Calculated properties

DFT-r2SCAN run on Ge7C (P3m1), -0.8% biaxial strain in the (0001) plane finished: volume = 19.8 Å³ per atom
DFT-PBE run on bcc Ag finished: mean Fermi velocity = 13.77 10⁵ m/s
PET-OMat-S (machine-learned potential) run on simple cubic Sn, R-3m symmetry prior to optimization finished: energy relative to the Pm-3m structure = -0.39 meV/atom
PBE+D3(BJ) run on InB5N6 (P-6m2) (remark: doubtful) finished: density of states within about 0.4 eV of the Fermi level = 0.100 states/eV per atom
GFN1-xTB (tight binding) run on WMoS2Se2 (P3m1) finished: volume = 18.3 Å³ per atom
DFT-PBEsol run on Cd3InScO6 (R3m), P = 10 GPa finished: volume = 13.6 Å³ per atom
DFT-PBE run on Al3PAs2 (P3m1) finished: lowest optical phonon at the zone centre (negative if imaginary) = 68.14 cm⁻¹
rSCAN run on Zn3S2Se (P3m1), P = 1.5 GPa finished: hole mass (harmonic mean over directions) = 0.369 m_e
DFT-PBEsol run on YScAlN3 (P3m1) finished: volume = 11.2 Å³ per atom
MACE-MPA-0 (machine-learned potential) run on FePtPdNi (Pmm2) (remark: without LO-TO splitting) finished: top optical phonon = 231 cm⁻¹
PBE+D3(BJ) run on BiSbBr (Cm) finished: energy of formation = -0.33 eV per atom
revPBE run on rock-salt AgF (Fm-3m), +2.4% uniaxial deformation along [001] (remark: doubtful) finished: density of states within about 0.2 eV of the Fermi level = 0.155 states/eV per atom
r2SCAN+rVV10 run on cubic ZrO2 (Fm-3m) finished: bulk modulus = 262 GPa [expt.: ZrO2 (cubic, Fm-3m): bulk modulus = 239 GPa (film, nanostructure, nanocrystalline, 5-10 nm grains, stabilizer-free, derived from indentation, nanoindentation)]
SevenNet-l3i5 (machine-learned potential) run on Mg3ZnO4 (Pm-3m) finished: volume = 9.8 Å³ per atom
DFT-PBEsol run on Co5Pd3 (C2/m), -3% uniaxial deformation along [010] finished: net moment = 1.22 μB per atom
LAK run on W7Nb (P-4m2), +1.6% [100] uniaxial strain, lateral dimensions fixed (remark: doubtful) finished: density of states within about 0.2 eV of the Fermi level = 0.468 states/eV per atom
PBE0@PBE run on Al4P2AsSb (Pmm2), +0.5% uniaxial deformation along [100] finished: calculated smallest direct gap = 2.033 eV
GW (G0W0 from PBE) run on Li4InVO6 (Cm), (001) plane strained biaxially by +1% finished: calculated smallest direct gap = 5.197 eV
r2SCAN+D3(BJ)-ATM run on Al2NP (R3m), +0.8% uniaxial deformation along [1-100] finished: lowest optical phonon at the zone centre (negative if imaginary) = 162.2 cm⁻¹
SevenNet-l3i5 (machine-learned potential) run on WCo2Ni2Si7 (R3m), +0.5% biaxial strain in the (0001) plane finished: volume = 13.4 Å³ per atom
PET-OMat-S (machine-learned potential) run on NbP (I4_1md) finished: volume = 16.2 Å³ per atom
DFT-HSE06 run on InAlO3 (P6_3/mmc), in the unit cell of InGaO3 finished: calculated band gap = 3.55 eV
DFT-PBEsol run on Mg6Zn2Te7Se (Imm2), -0.75% biaxial strain in the (001) plane finished: longest distance from Mg to its first shell of neighbours = 3.094 Å, strain normal to the (001) plane = 0.538 %
DFT-PBEsol run on PtAg3Sn4 (P2/m) finished: energy of formation = -0.16 eV per atom